Calculated properties

| Compound | Symmetry | Theory | Calculated E$_{gap}$ [eV] |
|---|---|---|---|
| LuScY$_2$O$_6$ | Cm, No. 8 | HSE06 | 5.65 |